First-principles data

PBEsol run on ThS2 (311) surface [Fm-3m, No. 225], t_film = 11.9 Å finished: electron affinity (EA) = 3.3 eV
r2SCAN+D3(BJ)-ATM run on TaNb4 (001) surface [I4/m, No. 87], t_film = 9.8 Å finished: average DOS within approximately ±0.2 eV of the Fermi level = 0.876 states/eV per atom